Q: What does ωB97X-D3(BJ) give for gaseous Ru(acac)2(CO)2 (name: bis(acetylacetonato)dicarbonylruthenium)?
A: The smallest O–Ru–O bond angle is 84 ° and the largest O–Ru–O bond angle is 175 °.